Simulation summary

crystal & method & D(E) averaged from about 0.2 eV below to about 0.2 eV above EF [states/eV per atom] & average Fermi velocity [10⁵ m/s] \\
\hline
gamma′-TaCo3 & optB88-vdW & 1.021 & 2.519 \\